First-principles data

RbTaO3 with the perovskite structure, stress-free, space group Pm-3m, pseudocubic axes a ≤ b ≤ c / DFT (LDA) (remark: not checked against measurements) / mean interoctahedral B–X–B bond angle 180.0 degrees
wet-chemical oxidation by aqueous HO2⁻ of the Ge-H bond in Ge(OH)3-H, 3 further explicit waters, etchant at 1 mol/L, multistep oxidation / ωB97M-V/SMD//B3LYP-D4 (remark: this method missed its lab check; probably too high, as this functional overestimates saddles with a long O-O bond) / electronic energy of the second transition state relative to the separated reactants (H-O forms, Ge-H breaks and O-O breaks) 33.5 kJ/mol
diamond cubic Si in Fd-3m, vacancy of Si next to interstitial H, charge -1, C3v symmetry, local vibrational mode: the 2nd highest of 2, a bend or wag of H across its bond to Si, 2-fold degenerate / DFT (r2SCAN) (remark: the ground state's spin is unsure) / harmonic vibrational frequency 578 1/cm / harmonic vibrational frequency (64-site supercell, single k-point) 574 1/cm
Cu(acac)2 adsorbed on Al-terminated θ-CuAl2(001) precovered with 21.9 Cu per nm², 1.83 nm² cell, acac: acetylacetonate / rev-vdW-DF2 (remark: the surface itself rearranges; the layer rearranges into a lower form than its reference; an adsorbed state may be short-lived; it may split as it lands; the layer is metastable) / shortest bond from adsorbate Cu to surface Cu 2.41 Å / d(O_ads–Cu_surf), shortest 1.99 Å / d(C_ads–Cu_surf), shortest 2.14 Å / r_max(C–C), adsorbate-internal bonds 1.51 Å / longest Cu-O bond length in the adsorbate 2.11 Å / longest C-O bond length in the adsorbate 1.29 Å
zinc-blende AlP in F-43m, Y on Al's site, neutral, 1e20 defects/cm³ / HSE06 (partly with r2SCAN force constants) + T-matrix and Boltzmann transport (remark: the same calculation in r2SCAN missed its lab check; from a small supercell, whose images affect the defect strongly) / relative decrease in lattice thermal conductivity κ_L at 300 K 59 % / increase in inverse thermal conductivity at 300 K 14 m K/kW
β-Si3N4 (0001) facet functionalized with NH2 at 6.0/nm² and NH at 6.0/nm², Si atom (in C4H12NSi; bonded to 2 H and N, and to N of the surface) of the adsorbed product of the step N-H* + SiH2(NEt2)2 → N-SiH2(NEt2)* + HNEt2, coverage 0.67 per nm² / PBEsol ΔSCF on r2SCAN+rVV10 geometries (remark: not checked against measurements; the product may have lower forms) / core-level Si 2p3/2 binding-energy shift (relative to Si bonded to 2 H and 2 N in gaseous SiH2(NEt2)2) -1.13 eV
gas-phase reaction GaCl2(OiPr) → GaCl2(OH) + propene / transition-state theory on ωB97M(2)//PBE0-D3(BJ) (remark: not checked against measurements) / base-10 logarithm of the high-pressure limiting rate constant (in s⁻¹) at 200 °C -13.2 / base-10 logarithm of the high-pressure limiting rate constant (in s⁻¹) at 300 °C -8.4 / base-10 logarithm of the high-pressure limiting rate constant (in s⁻¹) at 400 °C -5.1
gaseous GeClI2⁺, singlet, cation of: chlorodiiodogermyl radical / ωB97X-D3(BJ) / ω_1 (harmonic, 6 modes in ascending order) 74 1/cm / ω_2 (harmonic, 6 modes in ascending order) 116 1/cm / ω_3 (harmonic, 6 modes in ascending order) 118 1/cm / ω_4 (harmonic, 6 modes in ascending order) 235 1/cm / ω_5 (harmonic, 6 modes in ascending order) 367 1/cm / ω_6 (harmonic, 6 modes in ascending order) 513 1/cm